free-standing HfO₂ slab (parent phase: cubic Fm-3m, orientation: (100), cation layers: 5), bare, held to its symmetry
functional: r²SCAN+rVV10
remark: not checked against measurements; keeps its phase only while its symmetry is held; the k-mesh can miss a band edge
ionisation energy (mean of both faces): 7.57 eV
electron affinity (mean of both faces): 3.76 eV
calculated band gap (counting any surface states): 3.81 eV